Relaxed structures from a DFT study of interstitial H near the interface of Hf0.5Zr0.5O2/SiO2 on Si(001)

They can include metastable forms and reference structures, such as a clean host or a free molecule. Learned potentials proposed many of the starting structures, and made any amorphous part.

A periodic cell (H5Hf17O130Si122Zr16, charge -1), relaxed in HSE06:
290
Lattice="10.8885 0 0 0 10.8885 0 1.0861 -0.355 38.0228" pbc="T T T"
O 2.872 2.722 0.189
O 8.333 8.116 0.241
Si 4.047 3.848 0.294
Si 9.48 9.264 0.265
Si 1.61 1.722 0.429
Si 2.022 7.051 0.37
Si 4.123 9.392 0.438
Si 7.218 6.97 0.506
Si 7.521 1.797 0.581
Si 9.191 3.572 0.63
Si 0.26 8.144 1.545
Si 2.844 0.052 1.633
Si 8.501 0.016 1.717
Si 5.688 2.781 1.667
Si 3.041 5.462 1.719
Si 8.321 5.383 1.812
Si 5.649 8.191 1.755
Si 0.117 2.756 1.864
Si 4.287 1.379 2.989
Si 9.803 6.794 3.002
Si 1.542 9.527 3.005
Si 1.576 4.157 3.072
Si 4.354 6.799 3.133
Si 7.052 9.572 3.051
Si 9.796 1.289 3.2
Si 6.938 4.104 3.169
Si 5.646 0.025 4.388
Si 2.942 2.74 4.381
Si 8.363 2.704 4.442
Si 0.229 5.487 4.442
Si 2.925 8.187 4.389
Si 8.42 8.165 4.371
Si 5.655 5.466 4.541
Si 0.27 10.832 4.498
Si 1.619 1.371 5.789
Si 6.995 1.362 5.785
Si 4.262 4.081 5.808
Si 9.747 4.09 5.775
Si 1.581 6.844 5.784
Si 7.072 6.836 5.806
Si 4.299 9.541 5.764
Si 9.748 9.495 5.8
Si 8.375 -0.004 7.115
Si 0.226 2.727 7.131
Si 5.649 2.728 7.14
Si 2.921 5.472 7.138
Si 5.675 8.191 7.138
Si 2.965 0.017 7.158
Si 8.406 5.448 7.162
Si 0.219 8.157 7.165
Si 4.326 1.378 8.525
Si 9.729 1.361 8.476
Si 1.572 4.114 8.491
Si 7.012 4.081 8.496
Si 4.307 6.81 8.492
Si 9.757 6.805 8.537
Si 1.584 9.529 8.497
Si 7.039 9.547 8.504
Si 11.069 -0.021 9.826
Si 2.965 2.785 9.835
Si 5.705 0.025 9.869
Si 8.358 2.706 9.851
Si 5.66 5.445 9.857
Si 11.109 5.44 9.886
Si 2.964 8.183 9.856
Si 8.38 8.176 9.873
Si 1.572 1.381 11.071
Si 9.693 4.082 11.196
Si 1.598 6.822 11.213
Si 7 6.816 11.216
Si 4.366 9.538 11.201
Si 7.037 1.359 11.288
Si 4.327 4.106 11.268
Si 9.717 9.537 11.261
Si 2.979 0.092 12.402
Si 11.069 2.651 12.432
Si 2.979 5.519 12.599
Si 8.346 5.462 12.57
Si 5.695 8.18 12.628
Si 11.121 8.173 12.57
Si 8.341 -0.042 12.691
Si 5.685 2.732 12.656
Si 1.54 4.045 13.698
Si 1.68 9.607 13.737
Si 4.287 1.319 13.936
Si 9.792 1.319 13.928
Si 9.742 6.815 13.921
Si 7.015 4.129 14.025
Si 4.27 6.919 14.044
Si 7.018 9.475 14.149
Si 2.626 2.53 15.07
Si 10.944 5.181 15.06
Si 0.571 0.178 15.16
Si 8.725 2.968 15.178
Si 3.295 8.775 15.206
Si 5.11 10.398 15.225
Si 5.856 5.769 15.329
Si 8.26 7.842 15.461
O 1.571 1.395 15.573
O 9.845 4.083 15.634
O 7.072 6.769 15.75
H 0.838 5.796 16.151
O 3.011 3.35 16.411
O 8.162 2.208 16.501
H 5.388 -0.068 16.626
O 11.239 10.251 16.561
O 5.115 5.432 16.734
O 2.516 8.651 16.667
O 8.947 8.091 16.93
Si 1.323 9.365 17.537
O 6.48 3.589 17.873
Si 7.853 2.74 18.004
Si 2.57 3.392 17.974
O 10.062 5.926 17.997
O 1.062 4.006 18.124
Si 5.31 4.667 18.144
Si 9.816 7.514 18.195
O 11.257 8.249 18.201
O 9.219 3.496 18.466
O 2.643 1.902 18.557
O 3.824 4.206 18.625
Si 10.488 4.511 18.691
O 2.027 10.256 18.681
O 7.437 1.524 18.941
O 5.912 5.583 19.325
Si 2.072 0.756 19.533
O 9.035 7.769 19.604
O 11.433 1.19 19.866
O 6.613 10.126 19.96
Si 7.495 0.582 20.248
O 10.652 4.734 20.264
O 9.085 0.241 20.401
O 2.937 0.637 20.876
Si 6.348 5.226 20.856
Si 10.354 0.99 21.031
O 7.787 4.557 21.087
Si 9.226 7.996 21.21
Hf 6.007 8.84 21.314
O 5.258 4.184 21.483
O 6.343 6.698 21.537
O 7.049 1.299 21.608
O 10.422 8.927 21.565
O 3.279 5.808 21.722
O 10.008 2.384 21.832
Zr 9.641 4.438 21.894
O 4.161 8.288 21.924
O 7.881 8.582 21.993
O 9.315 6.596 22.06
O 2.829 3.205 22.221
O 1.574 7.712 22.213
O 10.989 0.259 22.331
Si 3.883 4.411 22.268
Si 3.046 7.233 22.43
O 5.574 10.245 22.643
Hf 3.093 1.102 22.81
Zr 0.71 9.269 23.144
O 11.227 4.807 23.191
O 2.611 10.007 23.257
Zr 7.59 6.742 23.377
Hf 6.792 0.888 23.544
O 4.864 1.897 23.607
H 8.617 0.094 23.685
O 1.475 1.841 23.669
O 6.437 5.11 23.842
Hf 10.285 1.49 23.914
O 8.387 2.421 23.894
O 3.824 4.627 23.915
O 8.822 5.055 23.988
O 3.369 7.244 24.095
O 5.887 7.681 24.137
Hf 1.789 3.817 24.198
Zr 4.462 9.275 24.167
O 11.501 7.88 24.72
O 10.804 -0.229 24.831
Zr 10.445 6.1 24.764
O 8.75 7.558 24.832
Hf 5.026 5.977 25.032
O 6.137 10.259 25.011
O 3.61 0.357 25.123
Zr 7.499 3.78 25.082
O 10.971 3.041 25.285
O 6.665 1.758 25.52
O 1.38 5.503 25.489
Zr 4.574 2.214 25.661
O 2.705 2.994 25.892
O 5.557 4.067 25.991
Hf 2.158 7.355 26.07
O 3.706 8.804 26.08
O 6.739 6.281 26.359
O 9.782 6.038 26.641
O 3.761 6.088 26.579
O 8.652 9.804 26.576
Zr 6.858 -0.19 26.803
Hf 8.317 7.64 26.827
Hf 10.567 10.471 26.831
O 1.481 0.812 27.023
O 7.977 3.795 27.02
O 1.295 9.146 26.958
Zr 3.053 10.519 26.963
O 9.938 1.492 27.129
Hf 0.924 2.744 27.152
O 4.753 0.941 27.356
O 6.566 8.843 27.627
Zr 6.511 4.97 27.967
O 1.869 6.873 28.106
O 9.98 7.954 28.087
O 7.277 1.191 28.25
O 10.406 3.955 28.256
O 2.256 3.768 28.367
Hf 8.884 2.55 28.453
Zr 3.356 5.486 28.544
O 4.914 3.73 28.56
O 8.039 6.211 28.618
Hf 9.974 5.902 28.782
O 5.197 6.456 28.912
O 10.628 10.348 28.95
O 2.791 9.697 28.966
Zr 0.838 8.543 29.05
Zr 5.603 1.928 29.239
Hf 5.79 8.373 29.446
O 0.888 1.904 29.494
O 7.296 3.494 29.499
O 5.403 10.486 29.688
O 3.735 1.518 29.947
O 11.054 6.967 30.198
Hf 2.357 2.98 30.261
O 9.232 1.881 30.353
O 2.875 5.12 30.438
O 7.385 8.243 30.467
Hf 3.617 10.379 30.588
Zr 10.88 0.504 30.659
O 9.56 4.65 30.846
O 4.454 8.509 30.995
O 0.916 9.375 30.979
O 5.858 2.498 31.334
Zr 7.929 3.251 31.476
O 1.988 0.857 31.693
O 1.083 3.697 31.755
Si 7.724 8.443 32.025
O 3.53 3.403 32.129
Si 10.601 4.503 32.054
O 7.1 4.954 32.187
Hf 11.17 7.873 32.204
O 2.418 7.229 32.339
O 9.184 7.891 32.295
O 9.892 0.134 32.391
O 7.474 9.987 32.412
Zr 2.528 5.198 32.533
Si 4.843 2.615 32.597
O 11.245 5.828 32.7
O 7.824 1.741 32.755
O 3.248 9.857 32.799
O 6.536 7.622 32.864
Si 8.421 0.276 33.024
O 4.271 1.149 33.013
Hf 4.084 7.974 33.022
Si 2.77 0.488 33.08
O 4.766 5.979 33.051
O 9.82 3.603 33.193
Si 6.41 5.973 33.191
O 5.435 3.333 33.943
O 11.212 8.712 34.02
O 1.946 0.794 34.405
O 2.455 5.241 34.503
O 7.215 5.863 34.612
O 8.271 0.082 34.65
Si 10.018 3.449 34.837
O 3.445 7.654 34.905
O 11.537 2.892 35.211
O 8.832 2.514 35.377
O 9.654 4.913 35.409
O 9.291 7.466 35.361
Si 10.784 8.145 35.449
Si 1.979 1.952 35.541
O 3.504 2.543 35.455
Si 5.127 2.808 35.462
Si 2.478 6.494 35.517
O 6.225 1.598 35.621
Si 8.51 6.068 35.573
Si 7.834 1.263 35.653
O 11.864 7.012 35.848
O 5.448 3.804 36.721
O 10.818 9.229 36.7
O 1.896 1.254 37.008
O 2.91 5.918 36.985
O 7.884 6.01 37.076
O 8.16 0.805 37.163
H 10.763 3.644 37.328
H 5.859 9.611 37.255
O 4.121 7.91 37.998

A periodic cell (H9Hf34O260Si244Zr32, charge +1), relaxed in HSE06:
579
Lattice="10.8885 10.8885 0 -10.8885 10.8885 0 1.0861 -0.355 38.0228" pbc="T T T"
O -8.03 13.609 0.15
O -2.557 8.106 0.211
O 2.861 13.611 0.15
O -2.557 18.996 0.213
Si -1.421 9.265 0.275
Si -6.855 14.735 0.295
Si 4.035 14.737 0.296
Si -1.421 20.155 0.276
Si 1.6 1.724 0.422
Si 2.014 7.055 0.388
Si -6.772 9.39 0.439
Si 4.115 9.387 0.438
Si 1.603 12.613 0.423
Si 2.016 17.946 0.39
Si -3.676 6.969 0.508
Si -3.675 17.858 0.51
Si -1.703 3.571 0.626
Si -3.378 12.683 0.589
Si 7.513 12.684 0.589
Si -1.704 14.459 0.626
Si 0.252 8.149 1.557
Si -8.052 10.943 1.63
Si 2.837 10.941 1.629
Si 0.252 19.039 1.557
Si 3.032 5.457 1.726
Si -2.401 10.902 1.725
Si 8.487 10.902 1.726
Si -5.212 13.669 1.669
Si 5.677 13.669 1.669
Si 3.033 16.347 1.727
Si -2.569 5.384 1.812
Si -5.243 8.191 1.757
Si 5.644 8.191 1.757
Si -2.568 16.272 1.812
Si 0.11 2.76 1.861
Si 0.111 13.648 1.86
Si -1.092 6.793 3.005
Si -9.351 9.535 3.007
Si 1.537 9.534 3.007
Si -6.611 12.267 2.988
Si 4.279 12.266 2.987
Si -1.092 17.682 3.004
Si 1.567 4.155 3.076
Si -6.538 6.798 3.133
Si 4.35 6.797 3.133
Si -3.846 9.569 3.058
Si 7.042 9.569 3.058
Si 1.567 15.044 3.075
Si -1.096 1.29 3.198
Si -3.956 4.107 3.166
Si -1.096 12.179 3.197
Si -3.957 14.995 3.165
Si -2.531 2.707 4.441
Si 0.222 5.488 4.447
Si -7.968 8.19 4.39
Si -2.473 8.164 4.378
Si 2.921 8.189 4.39
Si -5.25 10.915 4.391
Si 5.638 10.915 4.391
Si -7.951 13.627 4.386
Si -2.531 13.596 4.44
Si 2.937 13.628 4.385
Si 0.222 16.376 4.447
Si -2.473 19.052 4.378
Si -5.236 5.466 4.543
Si -10.623 10.836 4.502
Si 0.266 10.836 4.502
Si -5.236 16.355 4.543
Si -1.147 4.09 5.777
Si 4.263 4.081 5.809
Si -3.822 6.835 5.809
Si 1.578 6.844 5.785
Si -6.595 9.543 5.765
Si -1.142 9.497 5.801
Si 4.295 9.542 5.765
Si -9.274 12.259 5.793
Si -3.897 12.252 5.784
Si 1.615 12.26 5.792
Si 6.992 12.251 5.784
Si -1.147 14.979 5.776
Si 4.261 14.969 5.808
Si -3.821 17.723 5.809
Si 1.578 17.733 5.784
Si -1.141 20.385 5.8
Si 0.223 2.728 7.135
Si 2.921 5.472 7.139
Si -5.218 8.192 7.14
Si 5.672 8.191 7.141
Si -2.515 10.887 7.116
Si 8.374 10.886 7.117
Si -5.239 13.618 7.145
Si 0.223 13.618 7.135
Si 5.648 13.618 7.144
Si 2.92 16.362 7.138
Si -2.486 5.448 7.168
Si 0.218 8.159 7.169
Si -7.927 10.905 7.165
Si 2.962 10.906 7.164
Si -2.485 16.337 7.169
Si 0.218 19.047 7.17
Si -1.162 1.362 8.478
Si -3.878 4.082 8.502
Si 1.572 4.114 8.491
Si -6.584 6.81 8.493
Si -1.133 6.807 8.538
Si 4.306 6.809 8.493
Si -9.307 9.528 8.504
Si -3.852 9.549 8.502
Si 1.583 9.53 8.502
Si 7.04 9.546 8.503
Si -6.565 12.268 8.526
Si -1.161 12.252 8.477
Si 4.326 12.267 8.527
Si -3.875 14.97 8.503
Si 1.571 15.005 8.491
Si -1.133 17.696 8.54
Si 2.963 2.784 9.84
Si 0.18 10.872 9.83
Si 11.068 10.87 9.832
Si 2.965 13.675 9.837
Si -5.23 5.448 9.864
Si 0.224 5.442 9.885
Si 5.66 5.446 9.864
Si -7.924 8.179 9.864
Si -2.511 8.181 9.876
Si 2.965 8.181 9.861
Si 8.379 8.179 9.882
Si -5.183 10.915 9.871
Si 5.708 10.912 9.871
Si -2.524 13.597 9.862
Si 8.36 13.597 9.859
Si 0.223 16.333 9.889
Si 1.571 1.381 11.078
Si 1.576 12.271 11.073
Si -1.187 4.086 11.196
Si -3.89 6.822 11.216
Si 1.598 6.819 11.218
Si 7.003 6.815 11.221
Si -6.521 9.537 11.198
Si 4.373 9.531 11.198
Si -1.183 14.975 11.203
Si 1.598 17.707 11.225
Si 4.328 4.105 11.272
Si -1.173 9.541 11.262
Si 9.717 9.541 11.269
Si -3.85 12.248 11.289
Si 7.039 12.246 11.29
Si 4.326 14.995 11.273
Si 0.186 2.657 12.441
Si -7.91 10.975 12.403
Si 2.985 10.975 12.394
Si 0.199 13.549 12.442
Si -2.533 5.472 12.564
Si 2.978 5.514 12.607
Si -5.192 8.188 12.632
Si 0.229 8.174 12.572
Si 5.699 8.178 12.636
Si -2.535 16.353 12.577
Si 2.979 16.403 12.615
Si 0.233 19.065 12.581
Si -2.547 10.851 12.698
Si 8.344 10.853 12.704
Si -5.198 13.62 12.66
Si 5.687 13.618 12.657
Si 1.545 4.045 13.715
Si -9.21 9.609 13.748
Si 1.683 9.604 13.727
Si 1.558 14.928 13.735
Si -1.148 6.823 13.929
Si -6.598 12.204 13.926
Si -1.09 12.217 13.92
Si 4.292 12.197 13.929
Si 9.795 12.218 13.938
Si -1.143 17.708 13.932
Si -3.858 4.13 14.006
Si -6.623 6.933 14.046
Si 4.27 6.915 14.048
Si -3.86 15.011 14.028
Si -3.87 9.482 14.156
Si 7.02 9.478 14.155
Si 2.639 2.519 15.071
Si 0.056 5.189 15.064
Si 0.567 11.067 15.14
Si 2.638 13.382 15.089
Si 0.059 16.074 15.07
Si 0.575 0.193 15.167
Si -2.155 2.986 15.188
Si -7.597 8.785 15.221
Si 3.289 8.768 15.2
Si -5.778 10.407 15.231
Si 5.107 10.394 15.229
Si -2.143 13.861 15.19
Si -5.013 5.772 15.29
Si 5.875 5.767 15.32
Si -2.635 7.846 15.475
Si 8.258 7.847 15.472
O 1.578 1.4 15.61
O 1.571 12.264 15.62
O -1.04 4.099 15.673
O -1.033 14.979 15.675
O -3.814 6.765 15.782
O 7.08 6.767 15.776
H 0.834 5.817 16.154
H 0.836 16.7 16.163
O 3.078 3.317 16.418
O 0.307 10.228 16.529
O -2.683 13.096 16.532
O 8.157 13.133 16.526
O 3.081 14.131 16.468
H -5.5 10.836 16.633
H 5.378 10.82 16.632
O 0.335 21.15 16.571
O 5.157 5.398 16.737
O 2.491 8.635 16.664
O 5.134 16.254 16.687
O 2.512 19.555 16.695
O -1.966 8.101 16.966
O -1.962 18.989 16.965
Si 1.297 9.368 17.497
Si 1.309 20.269 17.54
O -4.39 14.427 17.936
Si 2.61 3.394 17.96
O -0.824 5.95 18.026
Si -2.99 13.623 18.025
Si 7.887 13.637 18.034
Si 2.611 14.297 17.994
O 6.498 14.47 17.999
O -0.817 16.833 18.024
O 1.096 4.011 18.074
O 1.095 14.895 18.106
Si -5.549 15.532 18.14
Si 5.34 15.582 18.123
Si -1.081 7.538 18.212
O 0.352 8.29 18.245
Si -1.078 18.422 18.208
O 0.356 19.165 18.238
O -1.63 3.501 18.507
O -1.638 14.4 18.514
O 3.85 4.212 18.641
Si -0.353 4.522 18.646
O 2.014 10.317 18.602
O -8.223 12.812 18.602
O -8.9 10.278 18.704
O 3.848 15.152 18.65
Si -0.364 15.414 18.666
O 2.719 12.895 18.797
O -3.348 12.412 19.006
O 7.505 12.405 18.983
O 5.965 5.561 19.324
O -4.936 5.682 19.257
Si 2.064 11.619 19.546
Si -8.822 11.662 19.541
O -1.85 18.653 19.649
O -1.85 7.786 19.654
O 0.557 1.26 19.916
O 0.552 12.105 19.893
O -4.219 10.131 20.005
O 6.653 10.105 19.991
O -0.116 4.751 20.223
O -0.145 15.643 20.248
Si -3.338 11.475 20.302
Si 7.53 11.457 20.274
O 9.115 11.151 20.506
O -1.76 11.144 20.555
H 3.261 13.748 20.645
Si -4.44 5.299 20.751
Si -4.504 16.089 20.843
O 2.897 11.375 20.903
O -7.962 11.492 20.894
O -3.003 4.641 21.014
Si -0.502 1.045 21.088
Si -0.471 11.916 21.102
O -3.049 15.474 21.161
Si -1.68 18.903 21.244
Si -1.685 8.034 21.25
Hf -4.879 8.845 21.316
Hf 5.994 8.806 21.299
O 5.38 15.158 21.419
O -4.479 6.742 21.493
O 6.352 6.678 21.535
O -5.599 15.06 21.485
O -0.513 8.995 21.633
O 3.144 13.945 21.588
O -0.512 19.861 21.628
O 3.254 5.762 21.722
O 7.042 12.126 21.654
O -3.821 12.152 21.677
O 3.263 16.673 21.656
Zr -1.137 4.505 21.818
O -0.857 2.435 21.918
O 4.156 8.233 21.95
O -0.815 13.319 21.914
Zr -1.139 15.389 21.867
O -6.716 8.245 21.967
O 7.849 8.581 22.036
O -1.55 6.634 22.113
O -3.023 8.627 22.065
Si 3.947 15.287 22.098
O -1.541 17.508 22.12
O 2.856 3.158 22.207
Si 3.896 4.372 22.244
O 1.556 7.699 22.2
O 1.567 18.598 22.196
O 0.154 0.307 22.377
Si 3.02 7.186 22.427
O 0.249 11.21 22.382
Si 3.028 18.083 22.413
O 5.433 10.24 22.61
O -5.449 10.28 22.621
Hf 3.114 11.847 22.826
Hf -7.755 11.952 22.803
O 0.39 4.812 23.193
Zr 0.688 9.223 23.172
Zr 0.705 20.147 23.157
O 2.594 9.94 23.33
O -8.285 9.978 23.312
O 0.406 15.716 23.265
Zr -3.31 6.662 23.367
Zr -3.319 17.524 23.355
Hf 6.57 11.744 23.544
Hf -4.29 11.763 23.565
O -5.996 12.82 23.604
O 4.851 12.78 23.558
O 1.689 12.99 23.563
O 3.734 15.303 23.732
O 1.586 1.84 23.769
O -4.458 5.031 23.819
O 3.847 4.59 23.902
O -4.419 15.906 23.883
Hf -0.459 1.572 23.983
O -2.061 4.899 23.966
Hf -0.392 12.507 23.965
O 8.394 12.877 24.03
O -2.031 15.79 23.987
O 3.34 7.195 24.097
O -5.021 7.611 24.109
O 5.875 7.599 24.114
O -2.417 12.881 24.054
O 3.341 18.019 24.081
Hf 1.841 3.843 24.228
Zr -6.435 9.21 24.163
Zr 4.465 9.163 24.167
Hf 1.795 14.855 24.472
O 0.563 7.842 24.725
O 0.595 18.756 24.722
Zr -0.48 6.031 24.788
O -2.178 7.464 24.834
O -0.193 10.714 24.796
O 10.623 10.656 24.792
Zr -0.523 17.007 24.803
O -2.201 18.372 24.835
O -4.663 10.18 24.943
O 6.201 10.174 24.944
Zr 7.48 14.515 25.044
Hf 5.026 16.796 25.016
Hf 5.032 5.914 25.056
O -7.191 11.233 25.121
O 3.629 11.253 25.099
Zr -3.37 14.517 25.087
O 0.104 3.086 25.307
O 0.144 13.902 25.379
O 1.371 5.492 25.506
O -4.301 12.597 25.549
O 6.541 12.588 25.537
Zr 4.51 13.062 25.736
O 1.282 16.429 25.652
Zr -6.357 13.098 25.756
O 5.539 14.908 25.909
O 2.703 3.025 25.951
O -5.305 14.916 25.995
Hf 2.141 7.321 26.075
O -7.19 8.785 26.066
O 3.694 8.781 26.067
O 2.701 13.915 26.055
Hf 2.152 18.253 26.097
O -4.224 6.271 26.346
O 6.682 6.284 26.393
O 3.726 16.895 26.533
O 3.748 6.049 26.575
O -2.265 9.77 26.559
O 8.606 9.772 26.589
O -1.123 6.007 26.659
O -1.173 16.907 26.664
Hf -2.599 7.594 26.839
Hf -0.358 10.454 26.845
Hf 10.519 10.461 26.844
Zr -4.059 10.653 26.813
Zr 6.806 10.653 26.816
O 1.455 0.795 26.923
O -2.941 3.754 26.944
Hf 8.269 7.603 26.861
O 1.262 9.122 26.936
O 1.263 20.031 26.937
Zr -7.872 10.497 26.968
Zr 3.014 10.464 26.98
O 1.462 11.659 26.955
O -2.913 14.655 26.983
O -0.96 1.485 27.117
Hf 0.919 2.733 27.22
O -0.955 12.352 27.186
Hf 0.92 13.577 27.341
O -6.184 11.803 27.387
O 4.707 11.765 27.369
O -4.357 8.817 27.621
O 6.505 8.821 27.629
Zr 6.485 15.826 27.939
Zr -4.407 15.83 27.968
O 1.886 6.886 28.111
O -0.945 7.93 28.098
O 1.957 17.831 28.137
O -0.932 18.812 28.104
O -3.635 12.047 28.236
O 7.255 12.053 28.22
O -0.522 3.939 28.256
O -0.527 14.828 28.286
O 2.231 3.778 28.394
O 2.218 14.693 28.449
Hf -2.041 13.41 28.477
Hf 8.86 13.413 28.452
O -5.993 14.575 28.53
O 4.909 14.565 28.489
Zr 3.343 5.484 28.575
O -2.888 6.188 28.588
Zr 3.357 16.385 28.583
O -2.898 17.093 28.628
Hf -0.951 5.877 28.826
Hf -0.968 16.767 28.845
O -5.687 6.425 28.89
O 5.189 6.42 28.922
O -0.275 10.335 28.935
O 10.6 10.344 28.929
O -8.134 9.737 28.951
O 2.765 9.711 28.957
Zr 0.808 8.521 29.059
Zr 0.809 19.419 29.063
Zr -5.298 12.793 29.274
Zr 5.597 12.794 29.265
O 0.898 1.883 29.431
O 0.92 12.765 29.439
Hf 5.767 8.345 29.474
Hf -5.116 8.354 29.464
O -3.61 14.37 29.494
O 7.285 14.374 29.47
O -5.491 10.476 29.692
O 5.399 10.482 29.7
O -7.163 12.403 29.959
O 3.731 12.406 29.951
O 0.162 6.944 30.189
O 0.178 17.825 30.188
Hf 2.34 2.971 30.287
O 9.235 12.771 30.329
Hf 2.36 13.865 30.32
O -1.636 12.772 30.351
O 2.883 5.1 30.452
O -3.516 8.221 30.462
O 7.373 8.231 30.464
O 2.947 15.987 30.471
Hf -7.284 10.375 30.592
Hf 3.611 10.376 30.596
Zr -0.015 11.375 30.668
Zr 10.869 11.389 30.657
O -1.348 4.671 30.821
O -1.355 15.57 30.835
O -6.472 8.491 30.969
O 4.419 8.497 30.98
O 0.882 9.367 30.971
O 0.875 20.259 30.968
O -5.053 13.398 31.333
O 5.829 13.418 31.32
Zr -2.981 14.149 31.505
Zr 7.908 14.153 31.487
O 1.956 0.864 31.673
O 1.045 3.692 31.735
O 1.962 11.761 31.676
O 1.047 14.602 31.731
Si -0.316 4.509 32.045
Si -3.178 8.425 32.027
Si 7.713 8.429 32.029
O 3.495 3.385 32.145
Si -0.317 15.41 32.053
O -3.816 4.957 32.172
Hf 0.27 7.872 32.238
O 3.488 14.263 32.175
O -3.818 15.841 32.182
Hf 0.272 18.766 32.24
O 2.399 7.219 32.341
O -1.718 7.867 32.28
O 2.401 18.113 32.343
O -1.714 18.759 32.276
O -3.422 9.972 32.398
O 7.468 9.975 32.401
O -1.014 11.008 32.371
O 9.872 11.027 32.367
Zr 2.508 5.19 32.564
Si -6.07 13.493 32.605
Si 4.827 13.493 32.608
Zr 2.515 16.089 32.572
O 0.339 5.823 32.698
O -3.081 12.609 32.719
O 7.795 12.615 32.705
O 0.339 16.721 32.711
O -7.683 9.85 32.763
O 3.204 9.851 32.765
O -4.379 7.616 32.853
O 6.515 7.616 32.855
Hf -6.824 7.972 33.043
Hf 4.057 7.968 33.048
Si -2.484 11.149 33.023
Si 8.402 11.16 33.017
O -6.636 12.011 32.968
O 4.268 12.003 32.96
O 4.742 5.978 33.055
Si -8.147 11.373 33.069
Si 2.751 11.376 33.071
O 4.741 16.864 33.054
O -1.118 3.607 33.162
Si -4.502 5.967 33.198
Si 6.387 5.969 33.202
O -1.111 14.497 33.167
O -5.466 14.206 33.938
O 5.434 14.204 33.94
O 0.294 8.724 34.022
O 0.293 19.62 34.022
O 1.922 0.791 34.388
O 1.931 11.685 34.388
O 2.438 5.244 34.512
O 2.445 16.136 34.518
O -3.691 5.859 34.603
O -2.635 10.969 34.64
O 8.254 10.98 34.635
O -3.69 16.749 34.608
Si -0.898 3.448 34.823
Si -0.894 14.335 34.828
O 3.413 7.654 34.902
O 3.423 18.546 34.899
O 0.625 2.888 35.166
O 0.63 13.779 35.169
O -1.624 7.472 35.339
O -2.086 13.399 35.34
O 8.796 13.407 35.339
O -1.619 18.359 35.34
O 3.484 2.538 35.416
O -1.25 4.919 35.376
O 3.49 13.431 35.416
O -1.251 15.805 35.382
Si 1.957 1.951 35.533
Si 2.449 6.495 35.54
Si -0.136 8.154 35.461
Si 1.963 12.844 35.535
Si -5.78 13.688 35.47
Si 5.114 13.69 35.473
Si 2.457 17.391 35.541
Si -0.133 19.046 35.462
Si -2.395 6.07 35.575
O -4.683 12.473 35.606
O 6.205 12.473 35.613
Si -2.394 16.958 35.578
Si -3.073 12.146 35.658
Si 7.816 12.149 35.66
O 0.941 7.008 35.822
O 0.949 17.904 35.821
O -0.082 9.234 36.7
O -5.454 14.691 36.711
O 5.438 14.695 36.713
O -0.083 20.124 36.701
O 1.879 1.258 36.993
O 2.88 5.925 36.995
O 1.884 12.148 36.992
O 2.884 16.819 36.996
O -3.014 6.005 37.071
O -3.014 16.895 37.074
H 5.847 9.603 37.249
O -2.732 11.697 37.158
O 8.163 11.697 37.157
H -0.147 3.635 37.313
H -5.04 9.606 37.25
H -0.147 14.522 37.314
O -6.771 7.906 37.988
O 4.117 7.902 37.986
